DFT results

(NH2 + H)/AlN(10-10) at a coverage of one NH2 on each surface Al and one H on each surface N, reaction N-AlMeCl* + H → N-AlCl(CH2)* + H2 (hydrogen abstraction by a radical; following N-H* + AlMe2Cl → N-AlMeCl* + CH4; the grafted Al is bonded to one N and one NH2 of the surface), calculated in a cell of 0.93 square nanometers by transition-state theory on RPBE//r²SCAN+rVV10 (remark: not checked against measurements) → log10 of the barrier-crossing rate in s⁻¹ per vacant site from the gas phase at 100 °C and 1 Torr 3.3, log10 of the barrier-crossing rate in s⁻¹ per vacant site from the gas phase at 200 °C and 1 Torr 3.7, log10 of the barrier-crossing rate in s⁻¹ per vacant site from the gas phase at 300 °C and 1 Torr 4.0, log10 of the barrier-crossing rate in s⁻¹ per vacant site from the gas phase at 400 °C and 1 Torr 4.2
W(110) at a terrace loading of 8.0 F/nm², etch step *WF4 + *F → WF5(g) (the W is an adatom, and takes F from the terrace), simulation cell with a 1.13 nm² cross-section parallel to the surface by r²SCAN+rVV10 → Bader charge of the reacting F at the TS -0.71 e
the gas-phase dissociative ionization e⁻ + GeCl3(NCO) → GeCl3⁺ + NCO + 2 e⁻ by PBE0-D3(BJ)//ωB97X-D3(BJ) (remark: not checked against measurements) → 0 K thermochemical threshold energy 12.33 eV
H-covered Si(001)-2×1 with unrebonded SB steps, reaction GeH4(g) + H* → GeH3* + H2(g) (exchange with a surface group; the molecule's Ge atom gives one of its own H atoms to the leaving group, and takes the surface's) at a surface Si atom at a step's edge, 4.73 nm² cell by r²SCAN+rVV10 → product-state bond length of the newly formed Ge–Si bond 2.39 angstrom, product-state bond length of the newly formed Ge–H bond 1.52 angstrom
hexagonal Co in P63/mmc, bound vacancy–boron pair, ferromagnetic, B next to 12 Co, including the vacancy's formation, B taken from α-rhombohedral B by r²SCAN on rescaled RPBE geometries (remark: not checked against measurements; this functional tends to overestimate metals' moments) → dissolution energy neglecting zero-point vibrations 0.94 eV
reaction NiCp(NO)(g) + 3 H2(g) → Ni(s) + CpH(g) + NH3(g) + H2O(g) by optB88-vdW//rev-vdW-DF2 (remark: this method missed its lab check, putting depositions too far uphill) → ΔE_rxn (electronic) -3.15 eV, reaction free energy at 200 °C with each gas at 1 bar -2.27 eV, reaction free energy at 300 °C with each gas at 1 bar -2.20 eV, reaction free energy at 400 °C with each gas at 1 bar -2.11 eV
rutile MgF2 in P42/mnm, substitutional scandium on the magnesium site, chemical potentials referenced to the elemental phases by r²SCAN with HSE06 band edges (remark: not checked against measurements) → formation energy with the Fermi level at midgap -1.80 eV, most stable charge state with the Fermi level at midgap 1 e
a-Al2O3 slab with 7.2 surface OH per nm², reaction O-[C4H12NSi]* + AlMe2(OiPr) → O-AlMe(OiPr)* + [C4H12NSi]Me (AlMe2(OiPr) = isopropoxodimethylaluminium) at a full inhibitor layer of bis(dimethylamino)dimethylsilane (bound by SiMe2(NMe2)2 + H* → SiC4H12N* + C2H7N; 1.8 per nm²), cell footprint 1.11 nm² by r²SCAN+rVV10 (remark: not checked against measurements; one patch of a glass that a learned potential made; the slab has a lower form) → saddle-point energy relative to the isolated reactants 0.71 eV, Ea from the adsorbed state 2.67 eV, energy change of reaction from isolated reactants to adsorbed products -1.22 eV, reaction energy to the fully separated products, referenced to the separated reactants 0.14 eV
pair of neutral K and As atoms in vacuum, lowest-lying state found, measured from the free-atom dissociation limit by scalar-relativistic r²SCAN (remark: not checked against measurements) → energy relative to the separated atoms at R = 0.5 Å 1186.1 eV, energy relative to the separated atoms at R = 0.6 Å 650.9 eV, energy relative to the separated atoms at R = 0.7 Å 392.1 eV, energy relative to the separated atoms at R = 0.8 Å 253.6 eV, energy relative to the separated atoms at R = 0.9 Å 168.4 eV, energy relative to the separated atoms at R = 1 Å 112.0 eV
m-HfO2, substitutional silicon on the hafnium site by r²SCAN with HSE06 band edges + a polaron self-interaction correction (remark: a charge may not be stable; the host's gap may be too narrow; the carriers probably lie mostly on the host's atoms) → (+1/0) level relative to the valence band maximum 0.96 eV, (+1/0) level's depth below the conduction band minimum 4.73 eV
amorphous 2:1:1 indium-gallium-zinc oxide, 18 Ga atoms, quenched sample no. 3, free of defects by r2SCAN (remark: not checked against measurements; a learned potential made the glass) → standard deviation of per-atom Ga 1s binding-energy shifts in the initial-state approximation 0.24 eV, lowest Ga 1s binding energy relative to the mean over Ga atoms (initial state) -0.39 eV, maximum initial-state Ga 1s binding-energy shift relative to the mean over these atoms 0.47 eV
bare NiAl(110), O atom (in OS; bonded to S, and to Al of the surface) of reacted SOCl2 (split into OS (on Al and Ni) and 2 × Cl (on Al and Ni)), coverage 1.08 per nm² by r²SCAN on r²SCAN+rVV10 geometries (remark: other products may be lower) → Bader charge on O in the ground state -1.30 e, q_Bader(O) with the core hole (hole charge included) -0.82 e, ΔN_Bader of the adsorbate (core-hole state minus ground state, overestimates charge transfer) 0.71